{"formula": "Mo₈TaTi₃", "sg": "Immm, #71", "case": "Cr atom occupying a Mo lattice site (Cr_Mo) (next to 9 Mo, 2 Ta and 3 Ti), 1 in 24", "xc": "GGA-PBEsol", "density of states within about 0.4 eV of the Fermi level [states/eV per atom]": 0.768}